DFT-PBE gives Bi at the Si position (BiSi) in B20 CoSi (1 in 16) (remark: doubtful) a ΔE_sub of 4.45 eV. DFT-PBE gives Hf₂NbMoN₄ (P-6m2, no. 187) a DOS within ~0.4 eV of EF of 0.426 states/eV per atom. DFT (LDA) gives ordered Zr₀.₅Ti₀.₅Si₂ (F222, no. 22) a theoretical electronic band gap of 0.00 eV. In the lab, bulk AlN (2H, P63mc) shows a band gap of 6.2 eV (300 K). DFT-PBEsol gives the wurtzite AlN (10-10) surface (P6₃mc, no. 186) (5.4 Å film) a theoretical direct band gap of 2.737 eV. DFT-PBE gives Si at the As position (SiAs) (site 5 of 6) in In₂AlAs₃ (P3m1, no. 156) (1 in 24) (remark: doubtful: it includes the strain energy of another functional's geometry) a ΔE_sub of 1.40 eV. DFT-PBEsol gives TiSnO₄ (Cmmm, no. 65) a length of lattice vector a of 6.631 Å, a cell length b of 6.650 Å and a lattice constant c of 3.070 Å. DFT (LDA) predicts that the (010) surface of CdHgZnS3 (Imm2) (7.9 Å film) has an E_vac − E_CBM of 4.66 eV. DFT-PBE gives the FeNiB₂ (100) surface (Pmn2₁, no. 31) (6.1 Å film) (remark: doubtful: it includes the strain energy of another functional's geometry) a specific surface energy of 2.99 J m⁻².